formula  symmetry  system  functional  mean density of states in a window of roughly ±0.2 eV centred on E_F [states/eV per atom]
La-Fe-Ag compound La5FeAg2  Pbam  (010) facet, 12.2 Å film  DFT-LDA  0.990